First-principles data

Formula; Theory; Remark; Thermochemical threshold energy at 0 K [eV]
gas-phase dissociative electron attachment e⁻ + LuMe3 → LuMe2 + CH3⁻; ωB97M-V//ωB97X-D3(BJ); not checked against measurements; 2.85